DFT results

| formula | space group | system | method | theoretical electronic band gap [eV] |
|---|---|---|---|---|
| orthorhombic LaPd₄Au | No. 65 | in the LaPd₄Cu lattice | HSE12s+SOC | 0.00 |